Computed values

Na₃MgO₅P (space group Pna2₁) by r²SCAN -> ρ 2.60 g cm⁻³, crystal binding energy relative to isolated atoms 4.67 eV atom⁻¹
α-bismuth ferrite by r²SCAN -> ρ 8.34 g cm⁻³, energy above the convex hull of competing phases 8 meV/atom, crystal binding energy relative to isolated atoms 4.57 eV atom⁻¹ [lab value: density = 8.33 g/cm³ (rhombohedral R3c, powder, X-ray density, XRD Rietveld)]
CrMnSe₂Br (space group Pnma) by r²SCAN -> ρ 5.05 g cm⁻³, energy above the convex hull of competing phases 44 meV/atom, crystal binding energy relative to isolated atoms 3.58 eV atom⁻¹
LaNi₂Al₃ intermetallic (space group Cmcm) by PBE -> ρ 5.44 g cm⁻³, energy above the convex hull of competing phases -21 meV/atom, crystal binding energy relative to isolated atoms 4.63 eV atom⁻¹, electronic density of states at the Fermi level N(EF) 0.50 per eV per atom
WNiP2 (space group P63/mmc) by r2SCAN+rVV10 -> ρ 9.48 g cm⁻³, energy above the convex hull of competing phases -48 meV/atom, crystal binding energy relative to isolated atoms 5.62 eV atom⁻¹, electronic density of states at the Fermi level N(EF) 0.23 per eV per atom
K₂HfIrO₆ (potassium hafnium iridium oxide) (space group Fm-3m) by r²SCAN -> ρ 7.09 g cm⁻³, energy above the convex hull of competing phases -33 meV/atom, crystal binding energy relative to isolated atoms 5.30 eV atom⁻¹
Pb5Bi2O8 (space group I4/mmm) by r2SCAN+rVV10 -> ρ 9.26 g cm⁻³, energy above the convex hull of competing phases 83 meV/atom, crystal binding energy relative to isolated atoms 4.11 eV atom⁻¹
ilmenite-type lithium niobate (space group R-3) by r²SCAN -> ρ 4.41 g cm⁻³, energy above the convex hull of competing phases 31 meV/atom, crystal binding energy relative to isolated atoms 6.07 eV atom⁻¹ [lab value: LiNbO3 (point group 3m, R3c): density = 4.7 g/cm³ (single crystal)]
KLi₂NbO₄ (potassium lithium niobium oxide) (space group P2₁/m) by r²SCAN -> ρ 2.93 g cm⁻³, crystal binding energy relative to isolated atoms 5.22 eV atom⁻¹
Au5S2Br (space group Imma) by r2SCAN+rVV10 -> ρ 8.89 g cm⁻³, energy above the convex hull of competing phases 87 meV/atom, crystal binding energy relative to isolated atoms 3.32 eV atom⁻¹
LiBH₄ (lithium borohydride) (space group F-43m) by r²SCAN -> ρ 0.73 g cm⁻³, energy above the convex hull of competing phases 64 meV/atom, crystal binding energy relative to isolated atoms 3.16 eV atom⁻¹ [lab value: LiBH4 (phase not stated): density = 0.66 g/cm³ (298 K, orthorhombic)]
Li₇Si₂O₁₀As (space group C2) by r²SCAN -> ρ 2.85 g cm⁻³, energy above the convex hull of competing phases 36 meV/atom, crystal binding energy relative to isolated atoms 5.02 eV atom⁻¹
Sr₄Mn₃O₉ (strontium manganese oxide) (space group Imm2) by r2SCAN+U -> ρ 5.19 g cm⁻³, energy above the convex hull of competing phases 38 meV/atom
MnLaSiO (space group P4/nmm) by r²SCAN -> ρ 5.34 g cm⁻³, energy above the convex hull of competing phases 88 meV/atom, crystal binding energy relative to isolated atoms 5.44 eV atom⁻¹, electronic density of states at the Fermi level N(EF) 0.20 per eV per atom
B2 RhAl (space group Pm-3m) by r²SCAN -> ρ 8.18 g cm⁻³, crystal binding energy relative to isolated atoms 5.68 eV atom⁻¹, electronic density of states at the Fermi level N(EF) 0.214 per eV per atom [lab value: density = 8.1 g/cm³ (X-ray)]
K₂BiCl₆ (potassium bismuth chloride) (space group P2₁/c) by r²SCAN -> ρ 3.00 g cm⁻³, energy above the convex hull of competing phases 51 meV/atom, crystal binding energy relative to isolated atoms 2.84 eV atom⁻¹, electronic density of states at the Fermi level N(EF) 0.13 per eV per atom
CaMnNi₄ intermetallic (space group F-43m) by r²SCAN -> ρ 6.71 g cm⁻³, energy above the convex hull of competing phases 69 meV/atom, crystal binding energy relative to isolated atoms 4.10 eV atom⁻¹, electronic density of states at the Fermi level N(EF) 0.58 per eV per atom
HfH₇B (space group Pccm) by PBE -> ρ 4.65 g cm⁻³, energy above the convex hull of competing phases 112 meV/atom, crystal binding energy relative to isolated atoms 3.31 eV atom⁻¹
YAlF₆ (yttrium aluminum fluoride) (space group Imma) by PBE -> ρ 2.43 g cm⁻³, energy above the convex hull of competing phases 14 meV/atom, crystal binding energy relative to isolated atoms 5.63 eV atom⁻¹
CaFeF₆ (calcium iron fluoride) (space group P2₁/c) by r2SCAN+U -> ρ 2.97 g cm⁻³, energy above the convex hull of competing phases 19 meV/atom
CsCrCl₃ (cesium chromium trichloride) (space group I4/mcm) by r2SCAN+U -> ρ 3.60 g cm⁻³, energy above the convex hull of competing phases 16 meV/atom
Mg2Cu4ZnPb (space group P63/mmc) by r²SCAN -> ρ 7.74 g cm⁻³, energy above the convex hull of competing phases 118 meV/atom, crystal binding energy relative to isolated atoms 2.92 eV atom⁻¹, electronic density of states at the Fermi level N(EF) 0.21 per eV per atom
KCu4Se3 (space group P4/mmm) by r2SCAN+rVV10 -> ρ 5.80 g cm⁻³, energy above the convex hull of competing phases 14 meV/atom, crystal binding energy relative to isolated atoms 3.64 eV atom⁻¹, electronic density of states at the Fermi level N(EF) 0.36 per eV per atom
Na2Ti2Bi2O (space group I4/mmm) by r²SCAN -> ρ 6.40 g cm⁻³, energy above the convex hull of competing phases -15 meV/atom, crystal binding energy relative to isolated atoms 3.81 eV atom⁻¹, electronic density of states at the Fermi level N(EF) 0.25 per eV per atom